Compound & Space group & Case & Method & Remark & Result \\
\hline
a-GaZnO (Ga:Zn = 5:1) & - & Ga atom (bonded to 4 O and 1 H; to 5 O without the defect; 1.74 Å from the defect) at an O vacancy holding two H (charge 0; as two H on metals; the missing O was bonded to 3 Ga; nearest metals Ga at 1.7 Å, Ga at 1.9 Å, Ga at 2.1 Å, Zn at 2.9 Å and Ga at 3.0 Å) & r2SCAN meta-GGA & not checked against measurements; a learned potential made the glass; with the core hole its sign may differ & initial-state chemical shift of the Ga 1s binding energy from its mean in the defect-free film 0.05 eV; ΔE$_{B}$(Ga 1s, initial state) with respect to the same site in the defect-free cell 0.30 eV \\
cubic scandia & Ia$\bar{3}$ & fluorine-on-oxygen substitution, spin magnetic moments of 0 and 1 μB in charge states +1 and 0, respectively & HISS & - & ΔQ (+1/0) 2.27 amu^½ Å; largest atomic displacement between the +1 and 0 charge states 0.21 angstrom \\
non-crystalline In–Ga–Zn oxide with [In]:[Ga]:[Zn] = 3:1:2 & - & O atom (of a hydroxyl; neighbours Zn at 1.92 Å (which has 4 O), Zn at 2.03 Å (5 O), Zn at 2.15 Å (4 O); H at 0.973 Å; 0.97 Å from the defect) at interstitial H (charge +1; as a hydroxyl; nearest metals Zn at 2.4 Å, Zn at 2.5 Å, Zn at 2.7 Å, Zn at 2.8 Å and Ga at 3.1 Å) & LAK ΔSCF on r2SCAN geometries & a learned potential made the glass; without the cell's charged background, about 0.2 eV higher per unit of positive charge & O 1s core-level binding energy shift relative to the O average in the defect-free film 1.97 eV \\
InAl3P4 & P-43m & Rh on In's site, an ordered alloy & DD-RSH-CAM & - & d$_{NN}$(Rh–P) at q = +2 2.27 angstrom; Rh dopant offset from the lattice site at q = +2 0.02 angstrom; d$_{NN}$(Rh–P) at q = +1 2.29 angstrom; Rh dopant offset from the lattice site at q = +1 0.08 angstrom; d$_{NN}$(Rh–P) at q = 0 2.33 angstrom; Rh dopant offset from the lattice site at q = 0 0.01 angstrom \\
rutile TiO$_{2}$ supercell (16 formula units) with 1 Y and 1 V substituting for Ti atoms & - & most stable configuration found, fully relaxed cell, P1 symmetry & HSE06 on r2SCAN+rVV10 geometries & not checked against measurements; the rutile cell can't hold a distortion that may lower it & computed band gap E$_{g}$ 3.14 eV \\
SiH(CH3)3 adsorbed on Mo(110) precovered with 5.3 Br per nm² & - & 1.12 nm² cell & optB88-vdW//rev-vdW-DF2 & the same calculation in rev-vdW-DF2 missed its lab check on clean surfaces; the layer rearranges into a higher form than its reference, and a lower one may exist & energy of adsorption (negative = exothermic) -0.56 eV \\
Si(100)-(2×1) with one OH and one H coadsorbed on each dimer in a non-alternating arrangement along the row & - & C atom (in C4H8O; bonded to 2 H and 2 C; one of 2 alike) of reacted butanal (inserted into a surface Si-Si bond), adsorbed at a surface density of 0.85 × 10¹⁴ per cm² & PBEsol ΔSCF on r2SCAN+rVV10 geometries & not checked against measurements; the surface is metastable, as it has a lower form; other products may be lower & core-level C 1s binding-energy shift (relative to C bonded to 2 H and 2 C in gaseous butanal, a mean over 2 such atoms) -1.57 eV \\
the gas-phase dissociative electron attachment e⁻ + SnCpCl3 → SnCpCl2⁻ + Cl & - & - & B2GP-PLYP-D3(BJ)//ωB97X-D3(BJ) & not checked against measurements & 0 K thermochemical threshold energy -0.21 eV \\
HfZrO4 & Pc & C on O's site next to Y on Zr's site, polar orthorhombic phase, Hf and Zr in alternate (001) planes, charge -1, at a 4-fold site of O, C1 symmetry, local vibrational mode: the only one, an asymmetric Hf-C-Zr stretch & PBEsol at r2SCAN's lattice & its lab check passed, but had no case like this & ω$_{harm}$ 828 1/cm \\
rs-AlN with 4.17 cation% Be and 4.17 cation% Ge & - & stress-free, Al$_{44}$Be$_{2}$Ge$_{2}$N$_{48}$ SQS supercell, one configuration & HSE06 on r2SCAN+rVV10 geometries & not checked against measurements & valence-band maximum relative to that of the wurtzite phase, aligned at the anions 0.75 eV; CBM offset from the wurtzite phase with alignment at the anions -0.02 eV \\
a-HfO$_{2}$ with 6.7 OH per nm², modified by swapping OH for F at 3.3 per nm² & - & recoil ejection of F from the surface, 9.932 eV F recoil perpendicular to and away from the surface, site 1.93 Å below the outermost atom, 2 F–Hf surface bonds, cell area 1.19 nm², 0 K, one run & r2SCAN molecular dynamics & the fragment may still share charge with the slab where its flight was stopped; a learned potential made the glass & height of the F atom above its initial position at 5.42 fs 0.54 angstrom; height of the F atom above its initial position at 11.14 fs 1.08 angstrom; height of the F atom above its initial position at 16.38 fs 1.52 angstrom; height of the F atom above its initial position at 23.51 fs 2.05 angstrom; height of the F atom above its initial position at 31.67 fs 2.58 angstrom; height of the F atom above its initial position at 39.13 fs 3.02 angstrom \\
amorphous SiO2 on rutile SnO2(101) & - & Si atom (bonded to 4 O at 1.60 to 1.64 Å; 5.9 Å into the amorphous SiO2 from the interface) in a stack & HSE06 hybrid DFT & one small model of the interface & ground-state IAO charge of Si 1.85 e \\